Cs2MgSe6Y2Zn (Amm2) | DFT-LDA (remark: doubtful: it includes the strain energy of another functional's geometry) | E_f -1.59 eV per atom
molybdenum trifluoride (C2/m) | rVV10 | E_f -2.35 eV per atom
CrMo3TaZr (R3m) | r²SCAN+rVV10 | E_f 0.01 eV per atom
CaCd2Cs2Se4 (C2/m) | r²SCAN+D3(BJ)-ATM | E_f -1.38 eV per atom